{"compound": "monoclinic V₂O₄F", "space_group": "Cc, No. 9", "method": "r2SCAN+U", "density [g/cm^3]": 3.09}
{"compound": "monoclinic Bi₂LaBaSe₆", "space_group": "P2₁/c, No. 14", "method": "r2SCAN+rVV10", "mean atomic volume [Å³ per atom]": 28.6}
{"compound": "monoclinic Ga₄SiSe₇", "space_group": "Pc, No. 7", "method": "r2SCAN+rVV10", "electron effective mass along the a axis [m_0]": 0.21, "electron effective mass along b [m_0]": 0.25, "electron effective mass perpendicular to the ab plane [m_0]": 0.96}
{"compound": "hexagonal Sn₂Ga₃RhSc₃", "space_group": "P6̄2m, No. 189", "method": "DFT (r2SCAN)", "electric field gradient Vzz at Sc [×10²¹ V/m²]": 0.96, "ηQ(Sc)": 0.78, "size of the Sc NMR quadrupolar coupling CQ [MHz]": 5.11, "highest pure quadrupole resonance frequency of scandium [MHz]": 1.02, "electric field gradient Vzz at Rh [×10²¹ V/m²]": 2.13, "ηQ(Rh)": 0.00}
{"compound": "rhombohedral BiLi₆NaO₆", "space_group": "R3̄m, No. 166", "method": "DFT (r2SCAN)", "E_hull [meV per atom]": 0.0, "cohesive energy [eV/atom]": 3.93, "density [g/cm^3]": 4.22, "spin-orbit-corrected formation energy per atom [eV/atom]": -1.765}
{"compound": "trigonal Pu₂CeS₃", "space_group": "P3̄m1, No. 164", "method": "DFT (r2SCAN)", "mean atomic volume [Å³ per atom]": 23.0}
{"compound": "AmS2", "space_group": "P21/c", "method": "DFT (r2SCAN)", "plasma frequency [eV]": 1.12, "root-mean-square Fermi velocity [×10⁵ m/s]": 1.09, "product of electrical resistivity ρ and carrier mean free path λ [×10⁻¹⁶ Ω m²]": 48.2, "minimum plasma frequency [eV]": 0.92, "maximum plasma frequency [eV]": 1.22, "ρλ product along the best axis [×10⁻¹⁶ Ω m²]": 42.5}
{"compound": "monoclinic C₆H₅O₃N", "space_group": "P2₁, No. 4", "method": "r2SCAN+SOC", "spin splitting ΔEVB [meV]": 0.00, "spin splitting of the conduction band [meV]": 0.00}
{"compound": "CaInNbO5", "space_group": "C2/c", "method": "DFT (r2SCAN)", "average QTAIM charge of Ca [e]": 1.62, "average QTAIM charge of In [e]": 1.91, "average QTAIM charge of Nb [e]": 2.93, "average QTAIM charge of O [e]": -1.29}
{"compound": "cubic RhFeTi₂", "space_group": "Fm3̄m, No. 225", "method": "DFT (r2SCAN)", "absorption cross section per unit volume of a small sphere in water from 400 to 700 nm [μm²/μm³]": 12, "absorption cross section per unit volume of a small sphere in water from 700 to 1350 nm [μm²/μm³]": 4.1}
{"compound": "tetragonal Pt₉Ti₂Sc", "space_group": "P4/mmm, No. 123", "method": "DFT (r2SCAN)", "absorption cross section per unit volume of a small sphere in water from 400 to 700 nm [μm²/μm³]": 6.6, "absorption cross section per unit volume of a small sphere in water from 700 to 1350 nm [μm²/μm³]": 2.6}
{"compound": "rhombohedral AgK₂AsBr₆", "space_group": "R3̄, No. 148", "method": "r2SCAN+rVV10", "conduction-band density-of-states effective mass [m_0]": 0.88, "effective density of states at the conduction band edge at 300 K [per cm³]": 2.1e+19, "spacing of the two lowest CBs [eV]": 1.60, "hole effective mass mh* [m_0]": 0.45, "valence-band density-of-states effective mass [m_0]": 1.2, "NV (300 K) [per cm³]": 3.2e+19}
{"compound": "tetragonal Ra₂CmMoO₆", "space_group": "I4/mmm, No. 139", "method": "r2SCAN+U shifted to the HSE06 gap", "theoretical optical absorption onset relative to Eg [eV]": 0.93, "direct absorption onset at α = 10 μm⁻¹ [eV]": 2.84, "absorption coefficient at 589 nm from direct transitions [per μm]": 3.5, "theoretical maximum power conversion efficiency of a 0.5 μm thick solar cell from direct absorption [%]": 11.1}
{"compound": "tetragonal ZrMg₂Sc", "space_group": "P4/mmm, No. 123", "method": "DFT (r2SCAN)", "size of the Mg NMR quadrupolar coupling CQ [MHz]": 0.292, "highest pure quadrupole resonance frequency of magnesium [MHz]": 0.088, "electric field gradient Vzz at Zr [×10²¹ V/m²]": 1.73, "ηQ(Zr)": 0.00, "size of the Zr NMR quadrupolar coupling CQ [MHz]": 7.37, "highest pure quadrupole resonance frequency of zirconium [MHz]": 2.21}
{"compound": "HoIn", "space_group": "Pm-3m", "method": "DFT (r2SCAN)", "plasma frequency [eV]": 4.13, "root-mean-square Fermi velocity [×10⁵ m/s]": 6.00, "product of electrical resistivity ρ and carrier mean free path λ [×10⁻¹⁶ Ω m²]": 19.6}
{"compound": "tetragonal Pt₃TaLa₂Si₄", "space_group": "P4̄m2, No. 115", "method": "DFT (r2SCAN)", "La 5d contribution to N(EF) in states per eV per La atom": 0.33, "La 4f contribution to N(EF) in states per eV per La atom": 0.051, "Ta 5d contribution to N(EF) in states per eV per Ta atom": 1.41, "Pt 5d contribution to N(EF) in states per eV per Pt atom": 0.16, "Si 3p contribution to N(EF) in states per eV per Si atom": 0.14}
{"compound": "LiGaSiF6", "space_group": "P312", "method": "hybrid DFT (HSE06)", "theoretical band gap [eV]": 5.87}
{"compound": "C6H12CuN4OS2", "space_group": "Cc", "method": "r2SCAN+rVV10", "conduction-band density-of-states effective mass [m_0]": 16, "effective density of states at the conduction band edge at 300 K [per cm³]": 1.7e+21, "CB1–CB2 separation within the CBM spin channel [eV]": 0.00, "energy separation to the opposite-spin conduction band minimum [eV]": 2.71, "hole effective mass mh* [m_0]": 26, "valence-band density-of-states effective mass [m_0]": 9.6}
{"compound": "tetragonal Ga₄Cu₃Ca", "space_group": "P4/mmm, No. 123", "method": "DFT (r2SCAN)", "Re εr at 633 nm wavelength": -13, "imaginary relative permittivity (2nk) at 633 nm": 16}
{"compound": "trigonal PuCaRbCl₆", "space_group": "P3̄1c, No. 163", "method": "hybrid DFT (HSE06)", "theoretical band gap [eV]": 3.68}
{"compound": "monoclinic AgIr₃Ba₄", "space_group": "Pm, No. 6", "method": "DFT (r2SCAN)", "absorption cross section per unit volume of a small sphere in water from 400 to 700 nm [μm²/μm³]": 14, "absorption cross section per unit volume of a small sphere in water from 700 to 1350 nm [μm²/μm³]": 5.8}
{"compound": "orthorhombic WPa₃N₇", "space_group": "C222₁, No. 20", "method": "DFT (r2SCAN)", "electric field gradient Vzz at W [×10²¹ V/m²]": -22.8, "ηQ(W)": 0.60}
{"compound": "orthorhombic InSc₆Si₂", "space_group": "Immm, No. 71", "method": "DFT (r2SCAN)", "magnetic moment [Bohr magnetons per atom]": 0.24}
{"compound": "Rb3U3NpS8", "space_group": "R-3m", "method": "r2SCAN+rVV10", "4p-projected electron count per Rb site in the occupied bands": 6.0, "EF-referenced center of mass of the occupied Rb 4p partial DOS [eV]": -12.36, "6d-projected electron count per U site in the occupied bands": 2.1, "5f-projected electron count per U site in the occupied bands": 3.0, "EF-referenced center of mass of the occupied U 5f partial DOS [eV]": -0.89, "6d-projected electron count per Np site in the occupied bands": 2.0}